{"formula": "pristine TiN(100)", "case": "reaction MoO2Cl2 → MoO2Cl* + Cl* at a full inhibitor layer of hexafluoroacetylacetone (enol) (bound by Hhfac → C5HO2F6* + ½ H2; 2.8 per nm²), in-plane cell area 1.78 nm², pressure of the gas 10 Pa", "xc": "transition-state theory on r2SCAN+rVV10", "remark": "not checked against measurements; an unconfirmed saddle; its electronic state is in doubt; the product can fall back, so it assumes a further step that takes 1 s; with estimated vibrations", "log10 of the net rate per site in s⁻¹, ignoring competing reactions (250 °C)": -15.8, "log10 of the net rate per site in s⁻¹, ignoring competing reactions (400 °C)": -15.4, "log10 of the net rate per site in s⁻¹, ignoring competing reactions (550 °C)": -15.2}
{"formula": "amorphous HfO2 with 6.7 OH per nm²", "case": "reaction O-H* + Hf(NMe2)4 → O-Hf(NMe2)3* + HNMe2 (Hf(NMe2)4 = tetrakis(dimethylamido)hafnium) at a full inhibitor layer of aniline (bound by aniline + OH* → C6H6N* + H2O; 4.2 per nm²), less one molecule per cell,, 1.19 nm² cell, gas at 10 Pa", "xc": "transition-state theory on rev-vdW-DF2//r2SCAN+rVV10", "remark": "not checked against measurements; a surface atom is drawn up, over an unknown barrier; an unconfirmed saddle; one patch of a glass that a learned potential made; with estimated vibrations", "log10 of the net rate per site in s⁻¹, ignoring competing reactions (150 °C)": -11.6, "log10 of the net rate per site in s⁻¹, ignoring competing reactions (250 °C)": -10.6, "log10 of the net rate per site in s⁻¹, ignoring competing reactions (350 °C)": -9.8}
{"formula": "non-crystalline SiO2 with 4.1 surface OH groups per square nanometer", "case": "reaction O-[C6H15Si]* + MoO2Cl2 → O-MoOCl2(O[C6H15Si])* at a full inhibitor layer of butyl(dimethylamino)dimethylsilane (bound by SiMe2(nBu)(NMe2) + H* → SiC6H15* + C2H7N; 2.1 per nm²), less one molecule per cell,, in-plane cell area 1.45 nm², pressure of the gas 10 Pa", "xc": "transition-state theory on rev-vdW-DF2//r2SCAN+rVV10", "remark": "not checked against measurements; an unconfirmed saddle; one patch of a glass that a learned potential made; the product can fall back, so it assumes a further step that takes 1 s; the slab has a lower form; with estimated vibrations", "log10 of the net rate per site in s⁻¹, ignoring competing reactions (250 °C)": -10.5, "log10 of the net rate per site in s⁻¹, ignoring competing reactions (400 °C)": -10.8, "log10 of the net rate per site in s⁻¹, ignoring competing reactions (550 °C)": -11.4}
{"formula": "amorphous Si3N4 with 4.3 NH2 and 4.3 NH per nm²", "case": "reaction N-H* + MoO2Cl2 → N-MoO2Cl* + HCl at a full inhibitor layer of benzotriazole (bound by benzotriazole + NH2* → C6H4N3* + NH3; 3.4 per nm²), 1.16 nm² cell, gas at 10 Pa", "xc": "transition-state theory on HSE06-D3(BJ)//r2SCAN+rVV10", "remark": "not checked against measurements; a higher saddle may lie on the way; an unconfirmed saddle; its edge-sharing tetrahedra may be unusually reactive; one patch of a glass that a learned potential made; other bonds change too; the by-product is still bonded; the slab has a lower form; with estimated vibrations", "log10 of the net rate per site in s⁻¹, ignoring competing reactions (250 °C)": -8.6, "log10 of the net rate per site in s⁻¹, ignoring competing reactions (400 °C)": -6.9, "log10 of the net rate per site in s⁻¹, ignoring competing reactions (550 °C)": -5.7}
{"formula": "bare Cu(111)", "case": "reaction [C8H17S]* + Hf(NMe2)4 → NMe2* + [C8H17S]Hf(NMe2)3 (Hf(NMe2)4 = tetrakis(dimethylamido)hafnium) at a full inhibitor layer of 1-octanethiol (bound by OctSH → C8H17S* + ½ H2; 6.1 per nm²), 1.48 nm² cell, gas at 10 Pa", "xc": "transition-state theory on r2SCAN+rVV10", "remark": "not checked against measurements; a surface atom is drawn up, over an unknown barrier; an inhibitor lifts off the surface, over an unknown barrier; from a constrained structure, not a true saddle; the final products' energy is unknown; with estimated vibrations", "log10 of the net rate per site in s⁻¹, ignoring competing reactions (150 °C)": -51.8, "log10 of the net rate per site in s⁻¹, ignoring competing reactions (250 °C)": -43.0, "log10 of the net rate per site in s⁻¹, ignoring competing reactions (350 °C)": -36.9}
{"formula": "bare W(110) surface", "case": "reaction Hf(NMe2)4 → C8H23HfN4* + H* (by C-H scission; Hf(NMe2)4 = tetrakis(dimethylamido)hafnium) at a full inhibitor layer of ethanethiol (bound by EtSH → C2H5S* + ½ H2; 6.1 per nm²), in-plane cell area 1.48 nm², pressure of the gas 10 Pa", "xc": "transition-state theory on optB88-vdW//r2SCAN+rVV10", "remark": "not checked against measurements; assumes that the H is carried off; other bonds change too; the inhibitors move aside, over an unknown barrier; with estimated vibrations", "log10 of the net rate per site in s⁻¹, ignoring competing reactions (150 °C)": -27.4, "log10 of the net rate per site in s⁻¹, ignoring competing reactions (250 °C)": -23.5, "log10 of the net rate per site in s⁻¹, ignoring competing reactions (350 °C)": -20.8}
{"formula": "amorphous TiO2 with 4.1 OH per nm²", "case": "reaction O-H* + Hf(MeCp)2Me2 → O-Hf(MeCp)2Me* + CH4 (Hf(MeCp)2Me2 = dimethylbis(methylcyclopentadienyl)hafnium), 1.46 nm² cell, gas at 10 Pa", "xc": "transition-state theory on rev-vdW-DF2//r2SCAN+rVV10", "remark": "this method missed its lab check on sticking probabilities; one patch of a glass that a learned potential made", "log10 of the net rate per site in s⁻¹, ignoring competing reactions (150 °C)": 4.1, "log10 of the net rate per site in s⁻¹, ignoring competing reactions (250 °C)": 4.0, "log10 of the net rate per site in s⁻¹, ignoring competing reactions (350 °C)": 3.4, "log10 of the net rate per site in s⁻¹, ignoring competing reactions (450 °C)": 2.7}
{"formula": "non-crystalline Al2O3 with 7.2 surface OH groups per square nanometer", "case": "reaction O-H* + MoO2Cl2 → O-MoO2Cl* + HCl at a full inhibitor layer of iodoethane (bound by EtI + H* → C2H5* + HI; 4.5 per nm²), less one molecule per cell,, in-plane cell area 1.11 nm², pressure of the gas 10 Pa", "xc": "transition-state theory on optB88-vdW//r2SCAN+rVV10", "remark": "not checked against measurements; one patch of a glass that a learned potential made; the slab has a lower form; with estimated vibrations", "log10 of the net rate per site in s⁻¹, ignoring competing reactions (250 °C)": 3.4, "log10 of the net rate per site in s⁻¹, ignoring competing reactions (400 °C)": 2.5, "log10 of the net rate per site in s⁻¹, ignoring competing reactions (550 °C)": 1.9}
{"formula": "hydroxylated monoclinic ZrO2(-111) facet bearing 4.5 bridging OH groups per square nanometer", "case": "reaction O-H* + Mo(NtBu)2(NMe2)2 → O-Mo(NtBu)(NHtBu)(NMe2)2* (Mo(NtBu)2(NMe2)2 = bis(tert-butylimido)bis(dimethylamido)molybdenum), in-plane cell area 1.33 nm², pressure of the gas 10 Pa", "xc": "transition-state theory on optB88-vdW//r2SCAN+rVV10", "remark": "r2SCAN+rVV10 missed its lab check on sticking probabilities; includes a rearrangement of the surface; the product can fall back, so it assumes a further step that takes 1 s; the product is barely a minimum", "log10 of the net rate per site in s⁻¹, ignoring competing reactions (150 °C)": -3.7, "log10 of the net rate per site in s⁻¹, ignoring competing reactions (250 °C)": -4.6, "log10 of the net rate per site in s⁻¹, ignoring competing reactions (350 °C)": -7.2, "log10 of the net rate per site in s⁻¹, ignoring competing reactions (450 °C)": -9.1}
{"formula": "bare Ru(0001) surface", "case": "reaction [C5H14NSi]* + HfCp(NMe2)3 → NMe2* + [C5H14NSi]Hf(C5H5)(NMe2)2* (HfCp(NMe2)3 = (cyclopentadienyl)tris(dimethylamido)hafnium) at a full inhibitor layer of (dimethylamino)trimethylsilane (bound by SiMe3(NMe2) → SiC5H14N* + ½ H2; 1.9 per nm²), in-plane cell area 1.57 nm², pressure of the gas 10 Pa", "xc": "transition-state theory on optB88-vdW//r2SCAN+rVV10", "remark": "not checked against measurements; from a constrained structure, not a true saddle; the final products' energy is unknown; with estimated vibrations", "log10 of the net rate per site in s⁻¹, ignoring competing reactions (150 °C)": -32.7, "log10 of the net rate per site in s⁻¹, ignoring competing reactions (250 °C)": -27.8, "log10 of the net rate per site in s⁻¹, ignoring competing reactions (350 °C)": -24.4}